According to r²SCAN with the RPA's correction, V_{Ba}⁰ in BaIrGe3 (I4mm, tetragonal) has a Ba vacancy formation energy with RPA correction of 4.41 eV.